Calculated properties

MnGe(BO3)2 [R-3, #148] | r²SCAN+U | magnetization M 0.0 μ_B/atom
strontium neptunium zirconium nitride (Sr3NpZr2N6) [C2/m, #12] | DFT-r2SCAN | magnetization M 0.0 μ_B/atom
intermetallic RhPd2Pt3 [P4/mmm, #123] | DFT-r2SCAN | magnetization M 0.4 μ_B/atom
Fe6Co2N [I4/mmm] | DFT-r2SCAN | magnetization M 2.3 μ_B/atom
potassium manganese chloride (K3MnCl5) [I4/mcm, #140] | r²SCAN+U+rVV10 | magnetization M 0.0 μ_B/atom
intermetallic Y2CoSn3 [Cm, #8] | DFT-r2SCAN | magnetization M 0.0 μ_B/atom
europium rhenium oxide (Eu6ReO12) [R-3, #148] | DFT-r2SCAN | magnetization M 1.9 μ_B/atom
Rb2BiPuS4 [P2/m] | r²SCAN+rVV10 | magnetization M 0.0 μ_B/atom